According to r²SCAN, tetragonal FrPb2F5 (I4/mmm, no. 139) has a lattice constant a of 4.762 Å, a lattice constant c of 14.01 Å, a density of 7.655 g/cm³ and a mean distance to the nearest neighbour of 2.469 Å.
At the PBEsol level, orthorhombic MgNiTh2N4 (Pmm2, no. 25) (remark: without LO-TO splitting) shows a highest zone-center phonon frequency of 611 cm-1.
At the rVV10 level, monoclinic CaPbTeBr2 (P2/m, no. 10) shows a volume of 34.2 Å³/atom.
At the r²SCAN level, monoclinic Zn3Al (C2/m, no. 12) (+1% equibiaxial strain in (010)) (remark: doubtful: the k-mesh, or the interpolation on it, may be too coarse) shows a lattice constant b of 2.890 Å, a density of 6.144 g/cm³, a longest distance from Zn to its first shell of neighbours of 2.890 Å and a strain normal to the (010) plane of -0.907 %.
At the PBEsol level, KC2O2 (C2/m) shows a mean distance from the K site to its 6 nearest neighbours of 2.748 Å.
According to PET-OMAD-S (machine-learned potential), TaTi2Ru3 (P4/mmm) has an elastic constant C44 of 89.87 GPa, a Poisson's ratio (Hill average) of 0.320, a longitudinal speed of sound in a polycrystal of 5.546 km/s, a transverse speed of sound in a polycrystal of 2.852 km/s and an elastic Debye temperature of 389.2 K.
At the rev-vdW-DF2 level, monoclinic Ca2HfZrSb4 (P2/m, no. 10) shows a density of states within about 0.4 eV of the Fermi level of 0.253 states/eV per atom.
At the PBEsol level, orthorhombic InGa2P3 (Imm2, no. 44) shows a transverse speed of sound in a polycrystal of 3.176 km/s and an elastic Debye temperature of 376.7 K.
According to Hartree-Fock, orthorhombic Sr2Ag2AsPO8 (Amm2, no. 38) has a shear modulus (Hill average) of 32.04 GPa, a Young's modulus (Hill average) of 83.87 GPa, a highest zone-centre vibration of the computed cell of 1139 cm⁻¹, an energy of mixing from SrAgAsO4 and SrAgPO4 in the Cmcm structure of 4.284 meV/atom, a Poisson's ratio (Hill average) of 0.309 and a longitudinal speed of sound in a polycrystal of 4.917 km/s.
At the LDA level, tetragonal BeCdSi2Bi4 (I-4, no. 82) shows a density of states within about 0.2 eV of the Fermi level of 0.059 states/eV per atom.
According to r²SCAN, CuAu-ordered copper indium sulfide has a lowest optical phonon at the zone centre (negative if imaginary) of 66.31 cm⁻¹.
According to PBEsol, monoclinic Fr2PI3Br2 (Cm, no. 8) has a shear modulus (Hill average) of 4.71 GPa, a Young's modulus (Hill average) of 11.94 GPa, a highest zone-centre vibration of the computed cell of 356.8 cm⁻¹, an energy of mixing from Fr2PBr5 and Fr2PI5 in the I4mm structure of 7.922 meV/atom, a Poisson's ratio (Hill average) of 0.266 and a longitudinal speed of sound in a polycrystal of 1.759 km/s.
At the HSEsol level, omega-titanium (-0.75% uniaxial deformation along [0001]) shows a calculated band gap of 0.00 eV. Measurements on unstrained Ti (P63/mmc) find a band gap of 0 eV (a metal, no gap).
According to PBEsol, AgAsO2 (P21/m) (remark: doubtful) has a hole mass (harmonic mean over directions) of 1.792 m_e.
At the LDA level, ScAlN2 (R-3m) shows a volume of 9.5 Å³/atom.
At the LDA level, ScPtIn (P-62m) (remark: doubtful: it includes the strain energy of another functional's geometry) shows a formation energy of -0.95 eV/atom.
At the SevenNet-0 (machine-learned potential) level, InGeSbTe3 (P3m1) shows an elastic constant C44 of 25.14 GPa, a Poisson's ratio (Hill average) of 0.280, a longitudinal speed of sound in a polycrystal of 2.953 km/s, a transverse speed of sound in a polycrystal of 1.633 km/s and an elastic Debye temperature of 171.3 K.
According to r²SCAN, rhombohedral Zr6Nb (R-3, no. 148) has a lowest optical phonon at the zone centre (negative if imaginary) of 33.80 cm⁻¹.
At the optB88-vdW level, orthorhombic ruthenium monoboride (Immm, no. 71) (remark: doubtful: it includes the strain energy of another functional's geometry) shows an energy relative to the P-6m2 structure of 24.43 meV/atom.
At the HSE06 level, orthorhombic Ca2CdO3 (Immm, no. 71) shows a calculated smallest direct gap of 3.911 eV.
According to r2SCAN+D3(BJ), rhombohedral TiAs2S6 (R3, no. 146) (-1.5% equibiaxial strain in (0001)) has a volume of 22.9 Å³/atom.
According to PET-OMAD-S (machine-learned potential), tetragonal Ag3TiRh4 (P4/mmm, no. 123) has an elastic constant C44 of 88.29 GPa, a Poisson's ratio (Hill average) of 0.322, a longitudinal speed of sound in a polycrystal of 5.098 km/s, a transverse speed of sound in a polycrystal of 2.612 km/s and an elastic Debye temperature of 355.7 K.
At the AM05 level, SnSi3 (Cmcm) (-1.5% biaxial strain in the (100) plane) (remark: doubtful) shows an energy relative to the unstrained cell of 3.768 meV/atom.
According to r²SCAN, cubic VMo (Fd-3m, no. 227) has a lattice constant a of 6.136 Å, a density of 8.446 g/cm³ and a mean distance to the nearest neighbour of 2.657 Å.
According to r2SCAN+rVV10, tetragonal Ti4NbCo5 (P4/mmm, no. 123) (at p = 4.5 GPa) has a density of states within about 0.2 eV of the Fermi level of 0.582 states/eV per atom, a spin polarisation near the Fermi level of 63.41 % and a largest spin moment on one atom of 1.517 μB.
According to HSE06, monoclinic Rb4Pd2SeS3 (Cm, no. 8) has a formation energy of -1.02 eV/atom.
According to r2SCAN+D4, tetragonal PoAlGaSe4 (I-4, no. 82) (remark: without LO-TO splitting) has a highest zone-center phonon frequency of 387 cm-1.
According to PBEsol, trigonal GeSi2 (P3m1, no. 156) (-1.2% uniaxial deformation along [0001]) has an energy relative to the unstrained cell of 1.584 meV/atom and a uniaxial stress, positive in tension of -2.032 GPa.
According to PET-OMat-S (machine-learned potential), orthorhombic Ca2PdCuN2 (Pmmm, no. 47) (remark: without LO-TO splitting) has a highest zone-center phonon frequency of 807 cm-1.
At the r²SCAN level, orthorhombic Mn6MoW2 (Fmmm, no. 69) (remark: doubtful) shows a density of states within about 0.4 eV of the Fermi level of 0.813 states/eV per atom, a spin polarisation near the Fermi level of -38.18 %, a highest zone-centre vibration of the computed cell of 284.1 cm⁻¹ and a largest spin moment on one atom of 3.175 μB.
According to HSE06, orthorhombic TaMoW6 (Cmmm, no. 65) (remark: doubtful: it includes the strain energy of another functional's geometry) has a formation energy of -0.05 eV/atom.
At the PBEsol level, cubic YRhPdIn (F-43m, no. 216) shows a density of states within about 0.2 eV of the Fermi level of 0.675 states/eV per atom, a mean Fermi velocity of 4.796 10⁵ m/s, a Drude plasma energy (mean over directions) of 5.356 eV and a resistivity times mean free path, ρλ (mean over directions) of 9.896 10⁻¹⁶ Ω m².